{"compound": "SrPbCu2O2S2", "space_group": "P3m1", "method": "optPBE-vdW", "mean atomic volume [Å³ per atom]": 19.0}
{"compound": "ZnHg3Se4", "space_group": "Amm2", "method": "LDA", "formation energy [eV atom⁻¹]": -0.25}